{"compound": "reaction IrCp(CO)2* → Ir(cyclo[CCHCHCHCH])(CO)2* + H* on Ir(211) precovered with 5.5 H per nm²", "system": "1.82 nm² cell", "method": "harmonic transition-state theory on optB88-vdW//rev-vdW-DF2", "remark": "the same calculation in rev-vdW-DF2 missed its lab check on clean surfaces' barriers; may be too fast, as any rise to the separated fragments isn't counted", "log10 of the probability of reaction per impinging gas molecule at 300 °C, provided the layer does not block it": 0.0}
{"compound": "reaction Ru(CH2CHCH2)2(cod)* → Ru(CH2CHCH2)(cod)* + CH2CHCH2* on Ru(0001) precovered with 10.1 H per nm²", "system": "1.59 nm² cell, cod: 1,5-cyclooctadiene", "method": "harmonic transition-state theory on r2SCAN+rVV10//rev-vdW-DF2", "remark": "the same calculation in rev-vdW-DF2 missed its lab check on clean surfaces' barriers; the search may have missed a lower arrangement of the layer; any barrier to entering the layer is left out; may be too fast, as any rise to the separated fragments isn't counted", "log10 of the probability of reaction per impinging gas molecule at 300 °C, provided the layer does not block it": 0.0}